Calculated properties

* PbGeSi₂O₈ (#5): MACE-MPA-0+D3(BJ) (machine-learned potential) lowest Γ-point phonon frequency excluding acoustic modes (imaginary reported as negative) 69.75 1/cm
* InGa3Se2S2 (P3m1), at 1.5 GPa: PBE+D3 calculated min. direct gap 0.967 eV
* HfTiVN₃ (#164): optB88-vdW (remark: doubtful: it includes the strain energy of another functional's geometry) ΔEf -1.69 eV per atom
* NaSbO₃ (#63): BLYP (remark: doubtful: it includes the strain energy of another functional's geometry) E − E(Pnma) 10.75 meV/atom